Calculated properties

Ag2NiSn [P4/mmm] / GGA-PBEsol (remark: without LO-TO splitting) / maximum zone-center phonon frequency (no LO-TO splitting): 190 cm-1
Mg2ScAg [P4/mmm] / SevenNet-l3i5 (machine-learned potential) (remark: doubtful: the cell and its end members may not have kept one structure) / mixing energy relative to MgSc and MgAg in the Pm-3m structure: 43.35 meV atom⁻¹
AuIrO2 [P63/mmc] / HSE / softest optical mode frequency at q = 0 (negative if unstable): 37.22 cm-1
GdMoN3 [Cmcm] / r²SCAN / formation energy: -1.05 eV/atom